{"compound": "tetragonal Pd1 Rh2", "space_group": "No. 139", "method": "PET-OMat-S (machine-learned potential)", "Voigt–Reuss–Hill shear modulus [GPa]": 98.40, "E_Hill [GPa]": 255.4, "C11 [GPa]": 357.1, "C12 [GPa]": 118.9, "C13 [GPa]": 163.2, "C33 [GPa]": 289.8}
{"compound": "tetragonal Ag1 Cu1 Hf4", "space_group": "No. 123", "method": "SevenNet-0 (machine-learned potential)", "Voigt–Reuss–Hill shear modulus [GPa]": 25.43, "E_Hill [GPa]": 71.32, "C11 [GPa]": 153.2, "C12 [GPa]": 98.07, "C13 [GPa]": 110.5, "C33 [GPa]": 148.2}
{"compound": "rhombohedral As2 Ba4 Br1 I1", "space_group": "No. 166", "method": "SevenNet-0 (machine-learned potential)", "Voigt–Reuss–Hill shear modulus [GPa]": 11.75, "E_Hill [GPa]": 30.22, "C11 [GPa]": 42.61, "C12 [GPa]": 13.98, "C13 [GPa]": 17.08, "C33 [GPa]": 31.34}
{"compound": "orthorhombic As1 B6 N5", "space_group": "No. 25", "method": "SevenNet-0 (machine-learned potential)", "Voigt–Reuss–Hill shear modulus [GPa]": 157.2, "E_Hill [GPa]": 387.4, "Poisson's ratio (Hill)": 0.232, "HV (empirical estimate) [GPa]": 23.74, "longitudinal sound speed in the polycrystalline material [km/s]": 10.39, "speed of sound (shear waves, polycrystal) [km/s]": 6.137}
{"compound": "CdLuAsS", "space_group": "R3m", "method": "PET-MAD-S 1.6 (machine-learned potential)", "Voigt–Reuss–Hill shear modulus [GPa]": 10.50, "E_Hill [GPa]": 29.47, "C11 [GPa]": 64.15, "C12 [GPa]": 41.35, "C13 [GPa]": 40.88, "C33 [GPa]": 90.44}
{"compound": "cubic Fe4 Ge3 Si1", "space_group": "No. 229", "method": "hybrid DFT (HSE06)", "Voigt–Reuss–Hill shear modulus [GPa]": 40.95, "E_Hill [GPa]": 116.0, "highest phonon frequency at q = 0 for the cell used in the calculation [cm⁻¹]": 342.1, "ΔE_mix vs. Pm-3m FeSi and Pm-3m FeGe [meV/atom]": 32.61, "Poisson's ratio (Hill)": 0.416, "longitudinal sound speed in the polycrystalline material [km/s]": 5.697}
{"compound": "monoclinic Cd3 Hg1 Te6 Zn2", "space_group": "No. 8", "method": "PET-MAD-S 1.6 (machine-learned potential)", "Voigt–Reuss–Hill shear modulus [GPa]": 15.84, "E_Hill [GPa]": 42.05, "Poisson's ratio (Hill)": 0.328, "longitudinal sound speed in the polycrystalline material [km/s]": 3.199, "speed of sound (shear waves, polycrystal) [km/s]": 1.619, "ΘD (elastic) [K]": 168.7}
{"compound": "Ag2InGaTe4", "space_group": "I-42m", "method": "DFT-PBEsol", "Voigt–Reuss–Hill shear modulus [GPa]": 15.29, "E_Hill [GPa]": 41.36, "C11 [GPa]": 58.97, "C12 [GPa]": 40.30, "C13 [GPa]": 40.72, "C33 [GPa]": 60.43}
{"compound": "monoclinic C4 Ta1 W1 Zr2", "space_group": "No. 10", "method": "PET-OMat-S (machine-learned potential)", "Voigt–Reuss–Hill shear modulus [GPa]": 183.1, "E_Hill [GPa]": 448.0, "Poisson's ratio (Hill)": 0.224, "longitudinal sound speed in the polycrystalline material [km/s]": 7.005, "speed of sound (shear waves, polycrystal) [km/s]": 4.180, "ΘD (elastic) [K]": 605.1}
{"compound": "tetragonal Cu1 Hf5", "space_group": "No. 123", "method": "MACE-MPA-0 (machine-learned potential)", "Voigt–Reuss–Hill shear modulus [GPa]": 44.92, "E_Hill [GPa]": 119.0, "C11 [GPa]": 178.8, "C12 [GPa]": 63.89, "C13 [GPa]": 95.79, "C33 [GPa]": 145.9}
{"compound": "In3P2As", "space_group": "P-4m2", "method": "PET-OMat-S (machine-learned potential)", "Voigt–Reuss–Hill shear modulus [GPa]": 29.33, "E_Hill [GPa]": 74.54, "C11 [GPa]": 100.0, "C12 [GPa]": 21.71, "C13 [GPa]": 41.22, "C33 [GPa]": 79.48}
{"compound": "triclinic Al2 K2 S1 Se3", "space_group": "No. 1", "method": "PET-MAD-S 1.6 (machine-learned potential)", "Voigt–Reuss–Hill shear modulus [GPa]": 6.82, "E_Hill [GPa]": 17.71, "highest phonon frequency at q = 0 for the cell used in the calculation [cm⁻¹]": 485.2, "ΔE_mix vs. C2 KAlS2 and C2 KAlSe2 [meV/atom]": 3.691, "Poisson's ratio (Hill)": 0.298, "longitudinal sound speed in the polycrystalline material [km/s]": 3.083}
{"compound": "rhombohedral Au1 La1 Si2", "space_group": "No. 166", "method": "PET-OMAD-S (machine-learned potential)", "remark": "doubtful: it relaxed to a cell whose proportions differ from the given one's by over 8%", "Voigt–Reuss–Hill shear modulus [GPa]": 25.12, "E_Hill [GPa]": 68.05, "C11 [GPa]": 121.8, "C12 [GPa]": 76.91, "C13 [GPa]": 35.04, "C33 [GPa]": 162.5}
{"compound": "cubic Ru1 Ta3", "space_group": "No. 225", "method": "PET-OMAD-S (machine-learned potential)", "Voigt–Reuss–Hill shear modulus [GPa]": 90.86, "E_Hill [GPa]": 239.8, "C11 [GPa]": 356.5, "C12 [GPa]": 154.2, "C44 [GPa]": 84.58, "Poisson's ratio (Hill)": 0.320}
{"compound": "α-CdSO4", "space_group": "Pmn21", "system": "at 4 GPa", "method": "DFT (r2SCAN)", "Voigt–Reuss–Hill shear modulus [GPa]": 34.18, "E_Hill [GPa]": 92.07, "Poisson's ratio (Hill)": 0.347, "longitudinal sound speed in the polycrystalline material [km/s]": 5.425, "speed of sound (shear waves, polycrystal) [km/s]": 2.628}
{"compound": "monoclinic Ag1 Ni1 Pd3", "space_group": "No. 15", "method": "EAM (force field)", "Voigt–Reuss–Hill shear modulus [GPa]": 44.65, "E_Hill [GPa]": 123.0, "highest phonon frequency at q = 0 for the cell used in the calculation [cm⁻¹]": 222.2, "ΔE_mix vs. Immm Pd4Ag and Immm Ni4Ag [meV/atom]": 18.05, "Poisson's ratio (Hill)": 0.378, "longitudinal sound speed in the polycrystalline material [km/s]": 4.532}